Simulation summary

compound, case, method, remark, initial-state O 1s binding-energy shift (relative to its element's mean in the defect-free film) [eV], initial-state O 1s binding-energy shift (relative to the same atom without the defect) [eV]
amorphous InGaZnO4, "O atom (bonded to 3 In and 1 Zn; 2.67 Å from the defect) at an O vacancy (charge 0; the missing O was bonded to 2 In, 1 Ga and 1 Zn; nearest metals In at 2.1 Å, Zn at 2.2 Å, In at 2.3 Å, Ga at 2.4 Å and Zn at 3.3 Å)", r2SCAN meta-GGA, not checked against measurements; a learned potential made the glass; with the core hole its sign may differ, 0.27, 0.02